{"compound": "YTaC2", "space_group": "R-3m", "method": "DFT (LDA)", "DOS within ~0.2 eV of EF [states/eV per atom]": 0.172}
{"compound": "RuIrCo3(110)", "space_group": "I4mm", "system": "d_slab = 7.4 Å", "method": "DFT-r2SCAN", "DOS within ~0.2 eV of EF [states/eV per atom]": 1.078, "spin polarisation near the Fermi level [%]": -16.92, "largest single-site spin moment (m_max) [μB]": 2.032}
{"compound": "L10 NiPt", "space_group": "P4/mmm", "system": "(110) surface, 13.3 Å film", "method": "vdW-DF-cx", "DOS within ~0.2 eV of EF [states/eV per atom]": 1.617, "spin polarisation near the Fermi level [%]": -46.96, "largest single-site spin moment (m_max) [μB]": 0.775}
{"compound": "Cu2NiSn(001)", "space_group": "Cmcm", "system": "d_slab = 4.3 Å", "method": "RPBE", "remark": "doubtful", "DOS within ~0.2 eV of EF [states/eV per atom]": 0.635}